At the HSE06 ΔSCF on r²SCAN+rVV10 geometries level, a C atom (bonded to 3 H and N; one of 3 alike) of intact adsorbed NMe3 on dried amorphous SiO2, with strained, exposed Si and 1.4 free OH per nm² (coverage 0.69 per nm²) (remark: not checked against measurements; one small patch, and a learned potential made the glass; the surface is metastable, as it has a lower form) shows a core-level C 1s binding-energy shift (relative to C bonded to 3 H and N in gaseous NMe3) of 1.13 eV.
At the PBEsol ΔSCF on r²SCAN+rVV10 geometries level, a C atom (in CH3; bonded to 3 H, and to 3 Mo of the surface) of reacted AlMe2Cl (split into CH3AlCl (on Mo and O) and CH3 (on Mo)) on Mo(110)-(2×1)-O (θ = 1/2, 3-fold hollow sites) (surface coverage 0.89 nm⁻²) (remark: not checked against measurements; other products may be lower) shows a C 1s CLS (reference: C bonded to 3 H and Al in AlMe2Cl gas, WF of the adsorbate-free surface added) of -0.96 eV.
According to PBEsol ΔSCF on r²SCAN+rVV10 geometries, a C atom (in C4CrO4; bonded to O and Cr; one of 2 alike) of reacted Cr(CO)6 (split into C4CrO4 (on Ru) and 2 × CO (on Ru)) on bare Ru(0001) (coverage 0.99 per nm²) (remark: not checked against measurements; other products may be lower) has a ΔBE(C 1s) vs. C bonded to O and Cr in Cr(CO)6(g), bare-surface work function added of -3.02 eV.
According to r²SCAN ΔSCF on r²SCAN+rVV10 geometries, a C atom (in C6H15O3Ti; bonded to 3 H and C; one of 4 alike) of the adsorbed product of the step O-Ti(OiPr)3* + H2O → O-Ti(OH)(OiPr)2* + iPrOH (earlier: Ti(OiPr)4 binds at O-H and loses OiPr as iPrOH) on OH-terminated anatase TiO2(001) (4.7 terminal OH nm⁻²) (surface coverage 0.78 nm⁻²) (remark: not checked against measurements; the real surface's full reconstruction is left out; the product may have lower forms) has a core-level C 1s binding-energy shift (relative to C bonded to 3 H and C in gaseous Ti(OiPr)4) of -0.26 eV, an initial-state part of the C 1s shift (relative to C bonded to 3 H and C in gaseous Ti(OiPr)4) of 0.58 eV and a final-state (screening) part of the C 1s shift (relative to C bonded to 3 H and C in gaseous Ti(OiPr)4) of -0.84 eV.